First-principles data

Compound; Space group; System; Method; Result
B4PAsSb2; R3m; +1% uniaxial strain along [11-20]; PBEsol; "energy relative to the unstrained structure 1.160 meV atom⁻¹; applied uniaxial stress (σ > 0 for tension) 2.434 GPa"
SrAl2; I41/amd; -; PBEsol; c-axis resistivity–mean free path product 23.33 10⁻¹⁶ Ω m²